vanadium germanide (V₅Ge) (No. 65) ((100)-plane biaxial strain: -0.75%) was studied in PBEsol, where its computed band gap equals 0.0 eV. Within HSE06, BaLaNO (No. 160) ((0001)-plane biaxial strain: -0.8%) is found to have a volume of 20 Å³ per atom.